When BaF5La in C2/c, monoclinic is calculated with DD-r2SCANH+SOC, the calculated minimum vertical band gap is 12.04 eV.
We ran v2-sregTM on Fe5Ir in Cmmm and found that its magnetic moment per atom is 2.32 μB per atom.
We ran DFT-LDA on Cl2F2KRb in Cmcm, orthorhombic (remark: doubtful: it includes the strain energy of another functional's geometry) and found that its formation energy per atom is -2.05 eV/atom.
We ran rVV10 on AgInP2SSe5 in P1, triclinic and found that its electron band mass is 0.18 m_e.
When Al2CO in I-42d is calculated with DFT (r2SCAN), the electron band mass is 0.38 m_e.
We ran hybrid DFT (HSE06) on F6LiRb2Sc in Fm-3m, cubic and found that its calculated bandgap is 9.35 eV.
We ran DFT (r2SCAN) on Zr2TaRu6In3 in Cmmm and found that its near-Fermi-level density of states (DOS, window half-width ≈ 0.4 eV) is 0.471 states/eV per atom, its highest phonon frequency at q = 0 for the cell used in the calculation is 237.1 1/cm and its mixing energy relative to TaRu2In and ZrRu2In in the P4/mmm structure is -13.77 meV per atom.
We ran DFT (r2SCAN) on Al3GaIn2Sb6 in P3m1, trigonal and found that its atomic volume is 31.2 Å³/atom.
When KSmTe2 in R-3m, rhombohedral is calculated with PBEsol+SOC, the near-Fermi-level density of states (DOS, window half-width ≈ 0.2 eV) is 2.293 states/eV per atom, the highest spin magnetic moment among all atomic sites is 5.244 μ_B and the highest atom-resolved orbital moment m_L in absolute value is 2.006 μ_B.
We ran DFT (PBEsol) on AlCu2Ga2 in P-3m1, trigonal and found that its near-Fermi-level density of states (DOS, window half-width ≈ 0.2 eV) is 0.366 states/eV per atom, its direction-averaged Drude plasma frequency is 7.310 eV, its ω_p (basal plane) is 7.117 eV, its ω_p ∥ c is 7.683 eV, its direction-averaged resistivity scaling figure of merit (ρ_0λ) is 9.167 10⁻¹⁶ Ω m² and its in-plane ρλ product is 9.776 10⁻¹⁶ Ω m².
We ran PBEsol+D3 on 6H-ZnS in P63mc and found that its calculated bandgap is 2.47 eV. In experiments on it, the band gap is 3.84 eV (6H).
When TaCu2Al in P4/mmm is calculated with DFT (PBEsol), the wavenumber of the lowest-lying optical phonon at the Brillouin zone centre (negative if imaginary) is 133.8 1/cm.